{"compound": "wurtzite AlN co-doped with Mg (16.7% of cation sites) and Zr (16.7% of cation sites)", "system": "(0001) thin film under -1% biaxial strain, one quasirandom Al32Mg8Zr8N48 supercell, monodomain state", "method": "r²SCAN+rVV10", "remark": "this method missed its lab check", "piezoelectric charge constant d33,f of a clamped film, perpendicular to the film plane [pm/V]": 8.02}
{"compound": "CH3C(CH3)O_ads on tungsten (110)", "method": "r²SCAN+rVV10//rev-vdW-DF2", "remark": "the same calculation in rev-vdW-DF2 missed its lab check", "adsorbate binding energy (negative = attractive) [eV]": -2.25, "energy of formation from CH4(g), H2O(g) and H2(g) [eV]": 0.98}
{"compound": "SiCl2OC(CH3)(CHC(CH3)(O))* on Si-terminated NiSi2(111)", "method": "r²SCAN+rVV10//rev-vdW-DF2", "remark": "the same calculation in rev-vdW-DF2 missed its lab check", "ΔEf (references: CH4(g), H2O(g), SiH4(g), HCl(g), H2(g)) [eV]": 1.49}
{"compound": "wurtzite GaN", "system": "Ru_{Ga}, charge-state-specific ground-state geometry", "method": "DFT-r2SCAN", "remark": "not checked against measurements", "lowest principal value of the force dipole tensor at defect charge q = 0 (positive when it dilates the crystal) [eV]": 0.9, "middle principal value of the elastic dipole tensor Pij at q = 0 (positive = expands the crystal) [eV]": 3.2, "elastic dipole tensor, max. principal value (q = 0, > 0 for expansion) [eV]": 9.2}
{"compound": "Rh vacancy on Rh-terminated Pnma Rh2Si(100)", "system": "unreconstructed surface, lowest-energy termination", "method": "RPBE + transition-state theory with r²SCAN vibrations", "remark": "the same calculation in r2SCAN missed its lab check on pure metals' adatoms; a lower path may exist; a lower form of the defect may exist", "log10 of the single-defect diffusivity transverse to [010] in cm² s⁻¹ at 300 °C": -18.8, "log10 of the mass-transfer surface diffusivity δs·Ds in cm^3/s across [010] at 100 °C, stoichiometric composition": -40.2, "log10 of the mass-transfer surface diffusivity δs·Ds in cm^3/s across [010] at 300 °C, stoichiometric composition": -29.2, "log10 of the mass-transfer surface diffusivity δs·Ds in cm^3/s across [010] at 400 °C, stoichiometric composition": -26.1}
{"compound": "a free-standing (001) film of 6 cation layers cut from monoclinic (P21/c) Hf0.5Zr0.5O2", "system": "Hf and Zr in alternate planes, with 1 × (O replaced by NH) on each face per 27 Å² cell", "method": "r²SCAN+rVV10", "remark": "not checked against measurements; sensitive to the arrangement of H", "average bond length d_avg in cation layer 1 counted from the side where the vacuum level is higher [Å]": 2.082, "average bond length d_avg in cation layer 2 counted from the side where the vacuum level is higher [Å]": 2.127, "average bond length d_avg in cation layer 3 counted from the side where the vacuum level is higher [Å]": 2.130, "average bond length d_avg in cation layer 4 counted from the side where the vacuum level is higher [Å]": 2.130, "average bond length d_avg in cation layer 5 counted from the side where the vacuum level is higher [Å]": 2.124, "average bond length d_avg in cation layer 6 counted from the side where the vacuum level is higher [Å]": 2.080}
{"compound": "loss of one I atom from adsorbed SiBrI3 to the surface, forming SiBrI2* and I*, on Si-terminated NbSi2(10-12)", "method": "rev-vdW-DF2", "remark": "it probably has a faster way to split", "Si-I bond length in the transition state (breaking bond) [Å]": 2.76, "magnitude of the TS imaginary frequency with the slab atoms held fixed [cm-1]": 15, "Q_ads^TS (Bader, net) [e]": -0.28, "ΔZPE‡ (forward) [eV]": -0.01}
{"compound": "H-covered Si0.75Ge0.25(001)-2×1, coherently strained to Si (−1.0% in-plane strain)", "system": "reaction SiCl2(g) + H* → SiHCl2* (insertion in a surface bond) at a surface Si atom, 2.36 nm² slab cell", "method": "transition-state theory on ωB97M-V//r²SCAN+rVV10", "remark": "not checked against measurements; one random arrangement of the alloy", "log10 of the reaction rate per free site in s⁻¹ from the gas at 1 Torr and 400 °C": -1.3, "log10 of the reaction rate per free site in s⁻¹ from the gas at 1 Torr and 600 °C": -0.6, "log10 of the reaction rate per free site in s⁻¹ from the gas at 1 Torr and 800 °C": -0.2, "log10 of the reaction rate per free site in s⁻¹ from the gas at 1 Torr and 1000 °C": 0.2, "log10 k (s⁻¹) for barrier crossing from the adsorbed state, 400 °C": 6.1, "log10 k (s⁻¹) for barrier crossing from the adsorbed state, 600 °C": 7.5}
{"compound": "a-GaZnO (Ga:Zn = 1:5)", "system": "O atom (bonded to 1 Ga and 2 Zn; 3.39 Å from the defect) at an O vacancy holding one H (charge -1; as H on metal; the missing O was bonded to 4 Zn; nearest metals Zn at 1.4 Å, Zn at 1.6 Å, Zn at 1.8 Å, Zn at 2.2 Å and Zn at 3.6 Å)", "method": "HSE06 on r²SCAN geometries", "remark": "such values missed their lab check; a learned potential made the glass; metals trap two of the electrons, and in HSE06 such forms are almost never as stable as charge +1", "C_Q(¹⁷O) [MHz]": 4.35}
{"compound": "bond scission in SiIN(CH3)2* to give N(CH3)2* and SiI* on ZrSi2(021) with Si termination (axis convention c < a < b)", "method": "RPBE//rev-vdW-DF2", "barrier height from the adsorbed reactant to the transition state [eV]": 0.54}
{"compound": "Mo(NH3)(PF3)2 adsorbed on Mo/N-terminated β-Mo2N(001)", "method": "optB88-vdW//rev-vdW-DF2", "remark": "the same calculation in rev-vdW-DF2 missed its lab check; some starts fell apart, so it may be short-lived", "E_form (ref. Mo(s), HF(g), PH3(g), NH3(g), H2(g)) [eV]": -5.91}
{"compound": "CoSi2", "space_group": "Fm-3m", "system": "fluorite-type structure, in uniaxial strain normal to (100), lateral lattice held", "method": "DFT-r2SCAN", "remark": "run without spin, though a magnetic state lies lower at the highest stress", "minimum phonon frequency over q-points commensurate with a small supercell at a tensile strain of 24% (excluding acoustic modes at Γ, imaginary given as negative) [THz]": 1.35}
{"compound": "HCHO(ads) → HCO(ads) + H(ads) on tetragonal MoSi2(110) (Mo/Si termination)", "method": "harmonic transition-state theory on optB88-vdW//rev-vdW-DF2", "remark": "the same calculation in rev-vdW-DF2 missed its lab check on barriers", "log₁₀ of the forward rate constant kf (s⁻¹) at 200 °C": 8.3, "log₁₀ of the forward rate constant kf (s⁻¹) at 300 °C": 9.2, "log₁₀ of the forward rate constant kf (s⁻¹) at 400 °C": 9.8, "lg(k_rev/s⁻¹) at 300 °C, site-normalised, unit coverages": 7.9, "log10 of the probability of reaction per surface impingement from the gas at 300 °C": 0.0}
{"compound": "C2H2* dissociation to 2 CH* on the Rh(111) surface covered with 6.0 CO per nm²", "system": "simulation cell of 1.01 nm² in the surface plane", "method": "RPBE//rev-vdW-DF2", "barrier height from the adsorbed reactant to the transition state [eV]": 0.67, "ETS − E(separately adsorbed products) [eV]": 1.05}
{"compound": "CaHfO3 (perovskite)", "system": "(001)-oriented film under +3% biaxial strain, space group P21/m, pseudocubic setting with a ≤ b", "method": "DFT (LDA)", "remark": "not checked against measurements", "cell parameter a [Å]": 4.056, "lattice constant b [Å]": 4.056, "c-axis lattice constant [Å]": 3.875, "V/Z [Å³]": 63.69, "average bond angle at the anions bridging octahedra [deg]": 146.1, "maximum deviation from 90° of the angles between lattice vectors [deg]": 2.1}
{"compound": "Gd–Sc co-doped polar o-phase HfO2 (Pca2_1) with Gd on 3.12% and Sc on 3.12% of cation sites, compensated by vacancies on 1.56% of O sites", "system": "σ = 0, Hf30GdScO63 SQS (one configuration), homogeneous P reversal through Pbcm, O anions traversing the metal planes", "method": "r²SCAN+rVV10", "remark": "4f levels left out", "cell volume per cation at the saddle point [Å³]": 32.69, "computed E_gap (at the transition state) [eV]": 3.81}
{"compound": "hydrogen-terminated Si(001)-2×1 surface with SB steps in the rebonded configuration", "system": "reaction BH3(g) + H* → BH2* + H2(g) (exchange with a surface group; the two bonds swap partners) at a surface Si atom that is rebonded to a step, 4.73 nm² slab cell", "method": "r²SCAN+rVV10", "remark": "other bonds change too", "zero-point energy correction to the reaction energy from the separated reactants to the separated products [eV]": -0.08}
{"compound": "Nb in place of Ti at the 180° domain wall on (110) in tetragonal PbTiO3", "system": "with a and b clamped to SrTiO3, charge +1, defect at (0.5, 0.5, 0.5) of the non-polar parent's cell, one defect per 91 Å² of wall", "method": "LDA on r²SCAN+rVV10 geometries", "remark": "not checked against measurements; may not be converged with the cell's length", "intrinsic domain-wall motion barrier (no defect) for the same wall area [eV]": 0.373}
{"compound": "aqueous-phase reaction between HCl and GeH2(OH)(GeH3) forming H2O and GeH2Cl(GeH3)", "system": "un-ionized molecules at 1 M in pure water, without explicit solvation", "method": "r²SCAN-D4/SMD//B3LYP-D4", "remark": "checked against only a few measurements", "Gibbs free energy change for the reaction at 25 °C [kJ/mol]": -51.5}
{"compound": "Hf–O bond cleavage in Hf(OH)3-OHf(OH)3 (a cluster model of HfO2) by F⁻ in aqueous solution", "system": "1 further explicit water, etchant at 1 mol/L, a path on which the metal first binds the new group", "method": "ωB97M-V/C-PCM//B3LYP-D4", "remark": "this method missed its lab check; includes the metal's uptake of water; the metal may hold too few waters; with so few waters the separated reactants lie too high, so the etchant seems too reactive; forms with a further bridge, which can be much lower, were left out", "Gibbs free energy change from the separated reactants to the product complex at 25 °C [kJ/mol]": -70.3}
{"compound": "a-InZnO (In:Zn = 2:1)", "system": "O atom (bonded to 3 In and 1 Zn; 3.02 Å from the defect) at an O vacancy holding one H (charge +1; as H on metal; the missing O was bonded to 3 In and 1 Zn; nearest metals Zn at 1.8 Å, In at 2.1 Å, In at 2.3 Å, In at 2.6 Å and In at 3.4 Å)", "method": "HSE06 on r²SCAN geometries", "remark": "such values missed their lab check; a learned potential made the glass", "C_Q(¹⁷O) [MHz]": 3.45}
{"compound": "β-Si3N4(10-10) with 4.5 NH2 and 4.5 NH per nm²", "system": "etch step (*N)3Si(NH2) + HF(g) + HF(g) → (*N)2SiF(NH2) + *NH + HF(g) (HF breaking the Si-N back bond, with a second HF as the proton's relay), 1.32 nm² cell", "method": "r²SCAN+rVV10", "remark": "the saddle covers only a later part of the step", "zero-point energy correction to the TS energy with respect to the isolated reactants [eV]": 0.16}
{"compound": "gaseous ScS", "system": "name: scandium monosulfide", "method": "ωB97M-V without VV10//ωB97X-D3(BJ)", "permanent dipole moment [D]": 5.70}
{"compound": "RuCl(CO)* dissociation to Ru(CO)* + Cl* over the Ru/Si-terminated CsCl-type RuSi(110) slab", "method": "optB88-vdW//rev-vdW-DF2", "remark": "this method puts whole depositions too far uphill", "ΔrE for separately adsorbed species [eV]": 0.82}